Calculated properties

[DFT-PBEsol] La2PtPd, (11-20) film, about 8 Å thick ({110} on the underlying cubic axes), with Gd for the outermost La: computed band gap E_g = 0.0 eV
[HSE06+D3] NiPSe3 (space group R-3), sheet, 1 layer (remark: not the ground state): computed band gap E_g = 1.8 eV [experimental value: bulk NiPSe3 (C2/m): optical gap 1.2 eV]
[r2SCAN+D3(BJ)] m-GaTe: computed band gap E_g = 1.3 eV [experimental value: band gap 1.8 eV (layered, 0 K)]
[PBEsol+D3(BJ)] Mg2S4SeZn3 (space group #119), (100) face, 5.8-Å-thick slab: computed band gap E_g = 2.5 eV
[DFT-PBEsol] BaPd2SnSb (space group P4/nmm), (100) surface, 4.7 Å film: computed band gap E_g = 0.0 eV
[DFT-HSE06] SrLaAu3 (space group Cmcm), (001) surface, 9.1 Å film: computed band gap E_g = 0.0 eV
[DFT-HSE06] ScZr8, film with its surfaces parallel to the (10-10) planes, t_film ≈ 7 Å, surface ∥ parent {11-20}_hex, Ti replacing the outermost Zr: computed band gap E_g = 0.0 eV
[DFT-r2SCAN] Ag2BeSe4Sn (space group #82): computed band gap E_g = 0.9 eV
[HISS] CuRu4Ti5 (space group #83): computed band gap E_g = 0.0 eV
[HISS+SOC] SrLaSi4 (space group I-4m2), (100) surface, 8.7 Å film: computed band gap E_g = 0.0 eV
[PBE0@PBE] anti-CdCl2-type Cs2O, (11-20) face, 10.3-Å-thick slab: computed band gap E_g = 2.8 eV [experimental value: Cs2O (R-3m): band gap 2.0 eV (n-type)]
[DFT-HSE06] AsS5Zr4 (space group #12): computed band gap E_g = 0.0 eV
[DFT-PBEsol] Heusler MnRu2Ga (space group Fm-3m), (110) surface, 6.3 Å film (remark: not the ground state): computed band gap E_g = 0.0 eV
[r2SCAN+rVV10] Pb7S2Se2Te3 (space group P-1): computed band gap E_g = 0.6 eV
[DFT-HSE06] Zr5TaZn4 (space group P4/mmm): computed band gap E_g = 0.0 eV
[DFT-HSE06] PdSn, film with its surfaces parallel to the (110) planes, roughly 10 Å in thickness, outermost Sn sites occupied by Pb: computed band gap E_g = 0.0 eV
[DFT-HSE06] AuIrTi4 (space group #123), (110) face, 6.4-Å-thick slab: computed band gap E_g = 0.0 eV
[HISS] Cu5Rh (space group #123), (110) face, 11.0-Å-thick slab: computed band gap E_g = 0.0 eV
[optPBE-vdW] CoGeZr (space group #62), (010) face, 3.9-Å-thick slab: computed band gap E_g = 0.0 eV
[HSE06+D3] BiSeBr (space group P3m1), sheet, 4 layers: computed band gap E_g = 1.2 eV [experimental value: bulk BiSeBr (Pnma): optical gap 1.54 eV (light polarised E perpendicular to c)]
[DFT-HSE06] Ba3SrO4 (space group Cmmm): computed band gap E_g = 3.4 eV
[DFT-r2SCAN] cotunnite-type F2Mn, (001) face, 10.3-Å-thick slab (remark: not the ground state; doubtful: the cells may differ in a second way, such as a distortion that only some of them made, so their differences needn't come from the stated change): computed band gap E_g = 2.4 eV [experimental value: bulk F2Mn (rutile, P42/mnm): band gap 9.0 eV]
[DFT-HSE06] Cu2HfP2 (space group #12): computed band gap E_g = 0.0 eV
[HISS] CrH6Sc2 (space group #225): computed band gap E_g = 1.8 eV